Calculated properties

According to r2SCAN, As₃Ca₂InNi₄ (space group P4̄m2, tetragonal) has a resistivity × MFP, worst axis of 14.5 ×10⁻¹⁶ Ω m².
According to r2SCAN, Al₂CuNi₃Zr₂ (space group P3m1, trigonal) has a resistivity × MFP, worst axis of 40.8 ×10⁻¹⁶ Ω m².
According to r2SCAN, Al₂CoLaMg (space group P4/mmm, tetragonal) has a resistivity × MFP, worst axis of 105 ×10⁻¹⁶ Ω m².
At the r2SCAN level, AgPd₄Rh (space group Fddd, orthorhombic) shows a resistivity × MFP, worst axis of 19.7 ×10⁻¹⁶ Ω m² and a transport spin polarization P_t of 25 %.
At the r2SCAN level, FeNiY₂ (space group Amm2, orthorhombic) shows a resistivity × MFP, worst axis of 94.2 ×10⁻¹⁶ Ω m².
According to r2SCAN, Ni₂Y₄Zn₃ (space group P2/m, monoclinic) has a resistivity × MFP, worst axis of 24.5 ×10⁻¹⁶ Ω m².
According to r2SCAN, CuInPt (space group P4/nmm, tetragonal) has a resistivity × MFP, worst axis of 11.3 ×10⁻¹⁶ Ω m².
At the r2SCAN level, Cu₂Ga₅Mg₅ (space group C2/m, monoclinic) shows a resistivity × MFP, worst axis of 14.7 ×10⁻¹⁶ Ω m².
According to r2SCAN, B₂GaRu₅W₂ (space group P4/mbm, tetragonal) has a resistivity × MFP, worst axis of 106 ×10⁻¹⁶ Ω m².
According to r2SCAN, Rh4IrPd (space group P4/mmm) has a resistivity × MFP, worst axis of 5.20 ×10⁻¹⁶ Ω m².
According to r2SCAN, AgRh₂Sn₂ (space group P4/mbm, tetragonal) has a resistivity × MFP, worst axis of 20.9 ×10⁻¹⁶ Ω m².
At the r2SCAN level, Au₁₄InPd (space group Amm2, orthorhombic) shows a resistivity × MFP, worst axis of 15.1 ×10⁻¹⁶ Ω m².
At the r2SCAN level, Ta4MnFe3 (space group P4/mmm) shows a resistivity × MFP, worst axis of 20.8 ×10⁻¹⁶ Ω m² and a transport spin polarization P_t of 32 %.
At the r2SCAN level, Ag₄InSc (space group P6/mmm, hexagonal) shows a resistivity × MFP, worst axis of 18.9 ×10⁻¹⁶ Ω m².
According to r2SCAN, ScNi2Si (space group P63/mmc) has a resistivity × MFP, worst axis of 22.2 ×10⁻¹⁶ Ω m².
At the r2SCAN level, C₂CrLaMn (space group I4̄m2, tetragonal) shows a resistivity × MFP, worst axis of 60.3 ×10⁻¹⁶ Ω m² and a transport spin polarization P_t of -25 %.